* Pb$_{2}$SnS$_{2}$Se in Imm2, (001) plane strained biaxially by -1.5%: MACE-MPA-0 (machine-learned potential) energy relative to the unstrained structure 3.137 meV per atom, half-trace of the in-plane stress tensor (compression negative) -1.223 GPa
* Sr$_{2}$HfTiO$_{6}$ in P4/mmm, uniaxial [100] strain of -3%: PBEsol energy relative to the unstrained structure 10.02 meV per atom, uniaxial tensile stress (negative in compression) -8.216 GPa
* rocksalt ZnO, (001) plane strained biaxially by -0.8%: rigid-ion Morse (force field) energy relative to the unstrained structure 1.342 meV per atom, half-trace of the in-plane stress tensor (compression negative) -3.037 GPa
* Pt$_{3}$PdSi$_{4}$ in Pm, biaxially strained by +2.25% in the (010) plane, cell otherwise fixed: PET-OMAD-S (machine-learned potential) energy relative to the unstrained structure 17.14 meV per atom, half-trace of the in-plane stress tensor (compression negative) 7.817 GPa
* NbWRu2O8 in P2/m, +1.6% biaxial strain in the (100) plane: PET-OMat-S (machine-learned potential) (remark: doubtful: it relaxed to a cell whose proportions differ from the given one's by over 8%) energy relative to the unstrained structure 4.621 meV per atom, half-trace of the in-plane stress tensor (compression negative) 3.969 GPa
* HfTi$_{3}$Si$_{4}$ in Pm, (001) plane strained biaxially by -1.2%: PET-OMat-S (machine-learned potential) energy relative to the unstrained structure 3.806 meV per atom, half-trace of the in-plane stress tensor (compression negative) -3.284 GPa
* SnSi$_{9}$C$_{2}$ in Cm, uniaxial [010] strain of -2%: LDA (remark: doubtful) energy relative to the unstrained structure 3.691 meV per atom
* V$_{3}$C$_{2}$F in P-4m2, (001) plane strained biaxially by -2.4%: PET-OMat-S (machine-learned potential) energy relative to the unstrained structure 13.96 meV per atom, half-trace of the in-plane stress tensor (compression negative) -8.673 GPa
* Sn9Si3O16 in C222, -3% biaxial strain in the (001) plane: PET-MAD-S 1.6 (machine-learned potential) energy relative to the unstrained structure 16.01 meV per atom, half-trace of the in-plane stress tensor (compression negative) -6.405 GPa
* stannite Cu$_{2}$ZnSnSe$_{4}$, (001) plane strained biaxially by +1.2%: PET-OMat-S+D3(BJ) (machine-learned potential) energy relative to the unstrained structure 1.266 meV per atom, half-trace of the in-plane stress tensor (compression negative) 0.731 GPa
* ScGa$_{3}$N$_{4}$ in Pm-3m, biaxially strained by +1.5% in the (110) plane, cell otherwise fixed: PBEsol energy relative to the unstrained structure 6.972 meV per atom, half-trace of the in-plane stress tensor (compression negative) 7.484 GPa
* Ba$_{2}$SrTi$_{3}$O$_{9}$ in Cmmm, biaxially strained by +1% in the (001) plane, cell otherwise fixed: MACE-MPA-0 (machine-learned potential) energy relative to the unstrained structure 3.143 meV per atom, half-trace of the in-plane stress tensor (compression negative) 3.819 GPa